Computed values

1. Zr2Pt3Se10 [P-3m1], neutral Se-on-Pt antisite (site 2 of 2), 45-atom cell, from the pure elements: vdW-DF2 (remark: doubtful: it includes the strain energy of another functional's geometry) E_form 1.86 eV
2. CaPb4S5 (calcium lead sulfide) [Immm], neutral Pb-site vacancy (site 1 of 2), 30-atom cell, from the pure elements: WC (remark: doubtful: it includes the strain energy of another functional's geometry) E_form 2.76 eV
3. Ta2WMoC4 (tantalum tungsten molybdenum carbide) [P3m1], neutral Ta antisite on the W site, 32-atom cell, from the pure elements: PBEsol E_form 0.07 eV
4. intermetallic Sc3CoAl3Sn2 [P31m], neutral Sn antisite on the Sc site, 27-atom cell, from the pure elements: BEEF-vdW (remark: doubtful: it includes the strain energy of another functional's geometry) E_form 2.47 eV
5. La2CuZnSi2 (lanthanum copper zinc silicide) [P-6m2], neutral La-site vacancy, 24-atom cell, from the pure elements: r2SCAN E_form 4.08 eV
6. In2PAs [Cm], neutral P-site vacancy (site 2 of 4), 32-atom cell, from the pure elements: HSE06 (remark: doubtful: it includes the strain energy of another functional's geometry) E_form 2.88 eV
7. intermetallic Fe8Ga [I4/mmm], neutral Ga antisite on the Fe site (14-fold site), 27-atom cell, Ga-rich: r2SCAN+rVV10 (remark: doubtful: it includes the strain energy of another functional's geometry) E_form -0.28 eV
8. In3Al2P3As2 [Imm2], neutral Al vacancy (next to 2 As and 2 P), 30-atom cell, from the pure elements: WC (remark: doubtful: it includes the strain energy of another functional's geometry) E_form 4.36 eV
9. intermetallic V5W11 [P4/mmm], neutral W-site vacancy (site 1 of 4), 32-atom cell, W-rich: PET-MAD-S 1.6 (machine-learned potential) E_form 4.31 eV
10. Zn2STe [Cm], neutral S-site vacancy (site 1 of 3), 36-atom cell, from the pure elements: PBEsol (remark: doubtful: it relaxed to a cell whose proportions differ from the given one's by over 8%) E_form 3.44 eV
11. Ga5Al2As6Sb [Cm], neutral Sb-on-As antisite (site 6 of 6), 42-atom cell, from the pure elements: r2SCAN E_form 0.60 eV
12. Ca2Cu4Si3P [P4mm], neutral Si-site vacancy (site 1 of 3), 30-atom cell, from the pure elements: HSE06 (remark: doubtful: it includes the strain energy of another functional's geometry) E_form 1.74 eV
13. FeCl4 [Cmmm], neutral Fe vacancy, 40-atom cell, Fe-rich: rVV10 E_form 4.23 eV
14. MgGa2Te4 (magnesium gallium telluride) [R-3m], neutral Mg antisite on the Te site (4-fold site), 28-atom cell, from the pure elements: rVV10 E_form 1.50 eV
15. cotunnite-type CaH2 [Pnma], neutral He interstitial, 24-atom cell, Ca-rich: MACE-MPA-0 (machine-learned potential) E_form 0.31 eV
16. CaSn2S5 (calcium tin sulfide) [Pmmn], neutral Sn self-interstitial, 32-atom cell, from the pure elements: PET-OMat-S+D3(BJ) (machine-learned potential) E_form -0.65 eV